Simulation summary

crystal & system & functional & electron affinity [eV] \\
\hline
PbAt$_2$ & 2D sheet, two monolayers in the same orientation, astatine above lead & rev-vdW-DF2 & 4.10 \\